Calculated properties

| Crystal | Symmetry | Theory | Result | lab value |
|---|---|---|---|---|
| In4RbAs4 | #164 | r²SCAN | volumetric mass density 5.17 g/cm^3; signed distance to the hull of all other phases (positive above) 56 meV atom⁻¹; cohesive energy (E_coh) 2.82 eV atom⁻¹; Fermi-level density of states 0.29 per eV per atom | - |
| Cs2TeSe2 | #36 | r2SCAN+rVV10 | net magnetization 0.00 μB/atom | - |
| Sc4C3 | I-43d | AMSET without the carriers' screening of phonons (r2SCAN's bands fitted to HSE06's, with spin-orbit coupling) | μ_p at 600 K from AMSET 146 cm² V⁻¹ s⁻¹; AMSET-calculated p-type power factor maximized over carrier concentration at 600 K 26.3 μW/(cm K²); AMSET thermopower at 600 K for 10¹⁹ cm⁻³ hole doping 279 μV K⁻¹; peak p-type ZT at 600 K with an assumed lattice thermal conductivity 0.84; hole drift mobility along the second-best axis at T = 600 K from AMSET 146 cm² V⁻¹ s⁻¹; Fröhlich scattering rate for holes in the pristine material at 600 K 48.3 per ps | - |
| Co3Ni | P63/mmc | r²SCAN | shear modulus of elasticity 114 GPa; Young's modulus 293 GPa | - |
| LiNbO3 | Pna21 | r²SCAN | bulk modulus 69 GPa | LiNbO3 (R3c): bulk modulus = 112 GPa |
| Sc2CdO4 | #227 | r2SCANh | calculated E_g 4.31 eV | - |
| Fe2BaOS2 | #59 | Meep, on r2SCAN with the gap of HSE06 | wire-grid PER at 193 nm 21.4 dB; TM transmittance of the wire-grid polarizer at 193 nm 36 % | - |
| Sc2SiSe | #141 | r2SCAN+rVV10 | calculated E_g 0.00 eV | - |